Computed values

At the RPBE level, N diffusion along the Σ5 (001) twist grain boundary in bcc Mo (remark: the same calculation in r2SCAN missed its lab check) shows an energy difference between substitutional N and the most stable state of N there of 1.70 eV and an interstitial N energy relative to the most stable N site there of 0.00 eV.
According to GGA-PBEsol, N diffusion along the coincidence interface of Ir(111) with O-terminated α-quartz SiO2(0001) (13:4 supercell match, relative rotation 13.9°, with the strain (-0.4% and -0.4%) applied to SiO2) (remark: the same calculation in r2SCAN missed its lab check; an idealized interface) has an energy difference between substitutional N and the most stable state of N there of 1.10 eV.